Calculated properties

Rb2Al2Sb2O7 in P-3m1 (at 600 K) was studied in r2SCAN, where its median speed of heat-carrying phonons along the lowest-κ direction equals 1.7 km/s and its κ-weighted median phonon lifetime for transport along the least conductive direction equals 3.4 ps.